Calculated properties

Q: What does r2SCAN with HSE06 band edges give for the V_S defect in AgZn3GaS5 (space group P1) (under growth conditions most conducive to the defect, on the 1a site at (0.1, 0.13, 0.4)) (remark: further charges may be stable)?
A: The formation energy with Fermi level in mid gap is 2.12 eV.

Task: estimate the r2SCAN with HSE06 band edges result for In on Zn's site in 8H-ZnS (space group P63mc) (site 2b at 1/3 2/3 0.75, in the growth that favours it most) (remark: further charges may be stable).
Answer: formation energy with Fermi level in mid gap 0.18 eV

Task: estimate the r2SCAN with HSE06 band edges result for the N_Se defect in Zr2N2Se (space group P6_3/mmc) (growth conditions giving the lowest defect formation energy).
Answer: formation energy with Fermi level in mid gap 2.37 eV

Q: What does r2SCAN with HSE06 band edges give for the V_O defect in orthorhombic barium orthosilicate (4c site (0.49, 0.25, 0.58), most favorable growth conditions for this defect) (remark: further charges may be stable; From another starting structure this defect rearranged the whole cell, so a lower form exists, its energies are upper limits, and its levels may be wrong)?
A: The formation energy with Fermi level in mid gap is 0.69 eV.

Q: What does r2SCAN with HSE06 band edges give for a substitutional In impurity at the Dy site in cubic Dy2O3 (8a site (0, 0, 0), most favorable growth conditions for the defect)?
A: The formation energy with Fermi level in mid gap is 0.30 eV.

Task: estimate the r2SCAN with HSE06 band edges result for the Li_i defect in 27R-silicon carbide (growth conditions giving the lowest defect formation energy).
Answer: formation energy with Fermi level in mid gap 1.34 eV

Q: What does r2SCAN+rVV10 with HSE06 band edges give for the V_Li defect in lithium hexachloroniobate (LiNbCl6) (space group R-3) (growth conditions giving the lowest defect formation energy) (remark: The perfect crystal gains by a distortion that a defect or a carrier set off in another calculation, so it is probably unstable at 0 K, and these numbers are for the undistorted form)?
A: The formation energy with Fermi level in mid gap is 0.79 eV.

Q: What does r2SCAN+rVV10 with HSE06 band edges give for the F_Te defect in Cu2MgSiTe3S (space group Cm) (4b position, fractional coordinates 0.13, 0.24, 0.74, optimal growth conditions for forming the defect)?
A: The formation energy with Fermi level in mid gap is 2.43 eV.

Q: What does r2SCAN with HSE06 band edges give for the V_Sm defect in BaSm2PtO5 (space group P4/mbm) (growth conditions giving the lowest defect formation energy) (remark: further charges may be stable)?
A: The formation energy with Fermi level in mid gap is -0.55 eV.

Q: What does r2SCAN with HSE06 band edges give for the O_i defect in magnesium chromate (MgCrO4) (space group Cmcm) (at the chemical potentials of the host's decomposition phases)?
A: The formation energy with Fermi level in mid gap is 2.76 eV.

Task: estimate the r2SCAN+rVV10 with HSE06 band edges result for In on Sn's site in CaCdSn2Se4 (space group P2/m) (site 1f at 0 0.5 0.5, in the growth that favours it most) (remark: further charges may be stable).
Answer: formation energy with Fermi level in mid gap 0.03 eV

Task: estimate the r2SCAN with HSE06 band edges result for interstitial Sc in half-Heusler ScAuSn (space group F-43m) (in the growth that favours it most) (remark: further charges may be stable).
Answer: formation energy with Fermi level in mid gap 2.47 eV